SrCuGe3 (strontium copper germanide) (I4mm, tetragonal)
functional: GGA-PBEsol
mean atomic volume: 19 Å³/atom

RbNaCdO2 (C2/m)
functional: HSE
E_f: -1.1 eV atom⁻¹

Ca3Ag2Ga intermetallic (P4/mmm, tetragonal)
functional: LDA
E_f: -0.4 eV atom⁻¹

Zr2Ti3WC6 (zirconium titanium tungsten carbide) (P4/mmm, tetragonal)
functional: PET-MAD-S 1.6 (machine-learned potential)
C44: 142.7 GPa
Poisson's ratio (Voigt–Reuss–Hill average): 0.220
isotropic aggregate V_P: 8.001 km/s
shear sound speed (polycrystalline): 4.795 km/s
Debye temperature from elastic constants: 704.9 K

ordered ZrTe0.25Se0.75 (I4mm, tetragonal)
functional: r²SCAN
mean atomic volume: 23 Å³/atom

CdHg2S3 (cadmium mercury sulfide) (I-4m2, tetragonal)
functional: Stillinger-Weber (force field)
mean atomic volume: 25 Å³/atom

KSiO2H (Cmcm, orthorhombic)
functional: GGA-PBEsol
remark: without LO-TO splitting
highest-frequency Γ mode without LO–TO splitting: 2102 cm-1

ordered In0.2Al0.8Sb (I-4m2, tetragonal)
functional: MACE-MPA-0 (machine-learned potential)
E_f: -0.2 eV atom⁻¹

Pt5In intermetallic (P-62m, hexagonal), (0001) biaxial strain, ε = -0.8%
functional: GGA-PBEsol
lowest zone-centre optic mode frequency (negative when imaginary): 57.85 cm-1

TiZr2 intermetallic (P6/mmm, hexagonal)
functional: HSE
remark: without LO-TO splitting
highest-frequency Γ mode without LO–TO splitting: 195 cm-1

La2S3 (lanthanum sesquisulfide) (C2/m, monoclinic)
functional: RS-DDH
calculated smallest valence-to-conduction band gap at the same k-point: 3.418 eV
experiment: La2S3 (γ, Th3P4-defect structure, I-43d): optical gap = 2.8 eV

SrCO3 (strontium carbonate) (R3m, rhombohedral)
functional: optB88-vdW
m_e*: 0.82 m_e